{"formula": "CaZn", "sg": "Pnma", "xc": "DFT (r2SCAN)", "plasma frequency [eV]": 4.55, "rms Fermi velocity [×10⁵ m/s]": 5.69, "resistivity times mean free path [×10⁻¹⁶ Ω m²]": 14.1, "lowest plasma frequency [eV]": 3.42, "highest plasma frequency [eV]": 5.72, "resistivity times mean free path along best axis [×10⁻¹⁶ Ω m²]": 9.35}
{"formula": "Ag4 Bi2 Sr1", "sg": "No. 166", "xc": "DFT (r2SCAN)", "plasma frequency [eV]": 2.28, "rms Fermi velocity [×10⁵ m/s]": 5.86, "resistivity times mean free path [×10⁻¹⁶ Ω m²]": 58.5, "lowest plasma frequency [eV]": 2.22, "highest plasma frequency [eV]": 2.40, "resistivity times mean free path along best axis [×10⁻¹⁶ Ω m²]": 55.1}
{"formula": "Au2 Mg2 Y1 Zn2", "sg": "No. 166", "xc": "DFT (r2SCAN)", "plasma frequency [eV]": 5.43, "rms Fermi velocity [×10⁵ m/s]": 7.04, "resistivity times mean free path [×10⁻¹⁶ Ω m²]": 12.8, "lowest plasma frequency [eV]": 4.12, "highest plasma frequency [eV]": 5.98, "resistivity times mean free path along best axis [×10⁻¹⁶ Ω m²]": 11.0}
{"formula": "Ca2 Cu1 N2 Rh1", "sg": "No. 47", "xc": "DFT (r2SCAN)", "plasma frequency [eV]": 4.03, "rms Fermi velocity [×10⁵ m/s]": 4.74, "resistivity times mean free path [×10⁻¹⁶ Ω m²]": 19.2, "lowest plasma frequency [eV]": 0.64, "highest plasma frequency [eV]": 6.69, "resistivity times mean free path along best axis [×10⁻¹⁶ Ω m²]": 8.07}
{"formula": "B1 N1 Zr3", "sg": "No. 63", "xc": "DFT (r2SCAN)", "plasma frequency [eV]": 3.10, "rms Fermi velocity [×10⁵ m/s]": 3.25, "resistivity times mean free path [×10⁻¹⁶ Ω m²]": 18.3, "lowest plasma frequency [eV]": 2.54, "highest plasma frequency [eV]": 3.54, "resistivity times mean free path along best axis [×10⁻¹⁶ Ω m²]": 15.4}
{"formula": "Pt1 Rh1 Sc1 Y1", "sg": "No. 99", "xc": "DFT (r2SCAN)", "plasma frequency [eV]": 5.61, "rms Fermi velocity [×10⁵ m/s]": 6.66, "resistivity times mean free path [×10⁻¹⁶ Ω m²]": 11.2, "lowest plasma frequency [eV]": 5.21, "highest plasma frequency [eV]": 6.35, "resistivity times mean free path along best axis [×10⁻¹⁶ Ω m²]": 9.21}
{"formula": "Ir5 Mg6 Zn1", "sg": "No. 65", "xc": "DFT (r2SCAN)", "plasma frequency [eV]": 4.98, "rms Fermi velocity [×10⁵ m/s]": 5.93, "resistivity times mean free path [×10⁻¹⁶ Ω m²]": 13.3, "lowest plasma frequency [eV]": 4.26, "highest plasma frequency [eV]": 5.52, "resistivity times mean free path along best axis [×10⁻¹⁶ Ω m²]": 11.4}
{"formula": "Eu3Os2O10", "sg": "C2/m", "xc": "DFT (r2SCAN)", "plasma frequency [eV]": 0.65, "rms Fermi velocity [×10⁵ m/s]": 0.48, "resistivity times mean free path [×10⁻¹⁶ Ω m²]": 63.8, "lowest plasma frequency [eV]": 0.57, "highest plasma frequency [eV]": 0.69, "resistivity times mean free path along best axis [×10⁻¹⁶ Ω m²]": 57.1}
{"formula": "Ga1 Ge1 Ir2 Mn2 Ti2", "sg": "No. 115", "xc": "DFT (r2SCAN)", "plasma frequency [eV]": 2.39, "rms Fermi velocity [×10⁵ m/s]": 2.09, "resistivity times mean free path [×10⁻¹⁶ Ω m²]": 19.9, "lowest plasma frequency [eV]": 2.14, "highest plasma frequency [eV]": 2.50, "resistivity times mean free path along best axis [×10⁻¹⁶ Ω m²]": 18.4}
{"formula": "YPt8P2", "sg": "C2/m", "xc": "DFT (r2SCAN)", "plasma frequency [eV]": 3.65, "rms Fermi velocity [×10⁵ m/s]": 4.46, "resistivity times mean free path [×10⁻¹⁶ Ω m²]": 18.5, "lowest plasma frequency [eV]": 3.16, "highest plasma frequency [eV]": 3.98, "resistivity times mean free path along best axis [×10⁻¹⁶ Ω m²]": 16.4}
{"formula": "Cl6 Co1 Ir1", "sg": "No. 1", "xc": "r2SCAN+U+rVV10", "plasma frequency [eV]": 1.05, "rms Fermi velocity [×10⁵ m/s]": 1.24, "resistivity times mean free path [×10⁻¹⁶ Ω m²]": 60.6, "lowest plasma frequency [eV]": 0.90, "highest plasma frequency [eV]": 1.20, "resistivity times mean free path along best axis [×10⁻¹⁶ Ω m²]": 48.6}
{"formula": "SrNiAl4", "sg": "Pmma", "xc": "DFT (r2SCAN)", "plasma frequency [eV]": 3.29, "rms Fermi velocity [×10⁵ m/s]": 5.29, "resistivity times mean free path [×10⁻¹⁶ Ω m²]": 27.4, "lowest plasma frequency [eV]": 2.96, "highest plasma frequency [eV]": 3.54, "resistivity times mean free path along best axis [×10⁻¹⁶ Ω m²]": 24.7}
{"formula": "YZn3Mn4O12", "sg": "Im-3", "xc": "r2SCAN+U", "plasma frequency [eV]": 2.26, "rms Fermi velocity [×10⁵ m/s]": 4.27, "resistivity times mean free path [×10⁻¹⁶ Ω m²]": 42.1, "spin polarisation of current [%]": 100}
{"formula": "K3 Pb1 Pu3 S8", "sg": "No. 166", "xc": "r2SCAN+rVV10", "plasma frequency [eV]": 0.33, "rms Fermi velocity [×10⁵ m/s]": 0.33, "resistivity times mean free path [×10⁻¹⁶ Ω m²]": 187, "lowest plasma frequency [eV]": 0.02, "highest plasma frequency [eV]": 0.40, "resistivity times mean free path along best axis [×10⁻¹⁶ Ω m²]": 125}
{"formula": "chromium monogermanide (CrGe)", "sg": "No. 198", "xc": "DFT (r2SCAN)", "plasma frequency [eV]": 2.04, "rms Fermi velocity [×10⁵ m/s]": 2.56, "resistivity times mean free path [×10⁻¹⁶ Ω m²]": 36.8}
{"formula": "Eu3TaAs3O", "sg": "Pnma", "xc": "r2SCAN+rVV10", "plasma frequency [eV]": 0.38, "rms Fermi velocity [×10⁵ m/s]": 1.17, "resistivity times mean free path [×10⁻¹⁶ Ω m²]": 470, "lowest plasma frequency [eV]": 0.34, "highest plasma frequency [eV]": 0.44, "resistivity times mean free path along best axis [×10⁻¹⁶ Ω m²]": 357}